DFT results

Co2Y2Mg3 (Cmmm, #65), applied [100]–[010] shear of +1.2% / r²SCAN / electronic DOS in a window of about ±0.2 eV centered on the Fermi energy: 0.663 states/eV per atom / ΔE vs. the undeformed cell: 0.283 meV per atom / shear stress σs: 0.352 GPa